formula, symmetry, system, theory, remark, result
TiAlNb2O8, C222, -, PBEsol, doubtful: it relaxed to a cell whose proportions differ from the given one's by over 8%, ΔEf -2.84 eV per atom
ordered PbGe3.5Si1.5, P3m1, -, HSE06, -, V/N 24.7 A^3/atom
ordered MgGeP1.5Sb0.5, C2, -, MS1, doubtful: it includes the strain energy of another functional's geometry, ΔEf -0.28 eV per atom
SeTe2, P1, -, rVV10, "doubtful: the cells may differ in a second way, such as a distortion that only some of them made, so their differences needn't come from the stated change", theoretical direct band gap 0.248 eV
ScSbO3, C2/m, -, r2SCAN, -, ΔEf -2.52 eV per atom
ordered SnS0.2Se0.6Te0.2, R3m, -, TM, doubtful: the gap is so narrow that the bands may be inverted, mh* (harmonic average over directions) 0.317 m_0
ZnSiN2, R-3m, -, PBEsol+D3(BJ), -, mh* (harmonic average over directions) 0.668 m_0
Ir3Mn, P4/mmm, +0.75% biaxial strain in the (110) plane, PBEsol, not the ground state, V/N 13.6 A^3/atom
Ga2Al2N3P, Cmm2, -, LAK, -, effective mass of electrons 0.25 m_0
InY3N, Pm-3m, +2.25% biaxial strain in the (001) plane, r²SCAN+SOC, -, average DOS within approximately ±0.2 eV of the Fermi level 0.420 states/eV per atom; energy relative to the unstrained structure 13.65 meV atom⁻¹; mean in-plane stress (negative in compression) 4.165 GPa
Pd2NiSn, Fm-3m, -, r2SCAN, -, average DOS within approximately ±0.2 eV of the Fermi level 0.559 states/eV per atom; mean Fermi velocity ⟨vF⟩ 6.214 10⁵ m/s
ordered WTiGe1.5Si2.5, P4mm, -, r²SCAN+rVV10, -, average DOS within approximately ±0.4 eV of the Fermi level 0.318 states/eV per atom